First-principles data

* a-Si3N4 surface model with NH2 and NH terminations (areal densities of 4.3 and 4.3 nm⁻², respectively), band of the antisymmetric deformation of CH3 bonded to Si (6 modes per cell) at the reacting site after the step N-H* + SiMe3(NMe2) → N-SiMe3* + HNMe2, lateral cell size 1.2 nm²: r2SCAN+rVV10 (remark: such values missed their lab check in r2SCAN+rVV10; one small patch, and a learned potential made the glass; the product may have lower forms) harmonic wavenumber of the band's lowest mode 1428 cm-1, harmonic wavenumber of the band's highest mode 1458 cm-1
* Si(111), with one F on each top Si atom, etch step F2(g) → F (on a further Si) + F (on its neighbour Si and a further Si), with the surface's Si-Si parted (the first reaction of F2 near the Si-Si back bond of (*Si)3SiF), 1.15 nm² cell: transition-state theory on r2SCAN+rVV10 (remark: this method missed its lab check on barriers; a structure isn't fully relaxed; another bond may react more easily) log10 of the rate of crossing the barrier in s⁻¹ (from the gas at 1 Torr, per free site, 25 °C) 1.3, log10 of the rate of crossing the barrier in s⁻¹ (from the gas at 1 Torr, per free site, 250 °C) 2.1, log10 of the rate of crossing the barrier in s⁻¹ (from the gas at 1 Torr, per free site, 600 °C) 2.7
* zinc-blende InP [F-43m, cubic], phosphorus self-interstitial (P_i), charge 0, Cs symmetry, local vibrational mode: the 2nd highest of 3 found about its light atoms, in a phonon gap: RPBE at r2SCAN's lattice (remark: its lab check passed, but had no case like this) harmonic wavenumber (64-site cell, one k-point) 277 cm-1
* zinc-blende GaAs, titanium at an interstitial site (Ti_i), charge +1, spin 3/2, about Td symmetry, nucleus: Ti with 4 Ga at 2.63 Å and 6 As at 2.85 Å, part of the defect and with the most spin: hybrid DFT (HSE06) (remark: transition-metal guests' couplings missed their lab check; much of the isotropic part may be the PAW potential's error; the orbital term is left out, and may be large) isotropic ⁴⁷Ti hyperfine coupling a 21.3 MHz
* bare Mo(110) surface, band of the B-Cl stretch of Cl bonded to B and two Mo (mixed with the Mo-B stretch of B bonded to two Cl and three Mo; B-Cl stretch of Cl bonded to B and Mo; one mode per cell) at the reacting site after the step BCl3 → BCl2* + Cl*, lateral cell size 1.1 nm²: rev-vdW-DF2 (remark: such values missed their lab check in r2SCAN+rVV10; the product may have lower forms) harmonic wavenumber 525 cm-1
* amorphous phase of In-Ga-Zn-O with 3:1:2 cation stoichiometry, O atom (neighbours Ga at 1.85 Å (which has 4 O), In at 2.13 Å (3 O), In at 2.14 Å (5 O); 3.47 Å from the defect) at an O vacancy holding one H (charge 0; as H on metal; the missing O was bonded to 2 In and 1 Ga; nearest metals Ga at 1.8 Å, In at 2.4 Å, In at 2.5 Å, Ga at 3.1 Å and Zn at 3.2 Å): DFT (r2SCAN) (remark: not checked against measurements; a learned potential made the glass; it may ionize in a larger cell; this form is never the stable one in HSE06) isotropic ¹⁷O hyperfine coupling -100 MHz, principal ¹⁷O hyperfine value (smallest in size) -91.0 MHz, principal ¹⁷O hyperfine value (middle in size) -91.0 MHz, principal ¹⁷O hyperfine value (largest in size) -118 MHz
* amorphous Ga-Zn-O with Ga:Zn = 2:1, O atom (bonded to 3 Ga; 3.51 Å from the defect) at interstitial H (charge +1; as a hydroxyl; nearest metals Ga at 2.4 Å, Zn at 2.5 Å, Zn at 2.6 Å, Ga at 2.8 Å and Ga at 3.1 Å): DFT (r2SCAN) (remark: such values missed their lab check; a learned potential made the glass) quadrupole coupling C_Q of ¹⁷O 5.47 MHz, field-gradient asymmetry η 0.42
* C [Fd-3m], Al on C's site next to N on C's site, charge +1, spin 1/2, about Cs symmetry, nucleus: C with 4 C at 1.49 to 1.56 Å, 1.49 Å from the atom with the most spin, mean of 2 alike: hybrid DFT (HSE06) (remark: probably depends on the cell's size) principal ¹³C hyperfine value (smallest in size) -2.39 MHz, principal ¹³C hyperfine value (middle in size) -8.27 MHz, principal ¹³C hyperfine value (largest in size) -8.80 MHz, core-polarization part of the isotropic ¹³C hyperfine coupling -1.23 MHz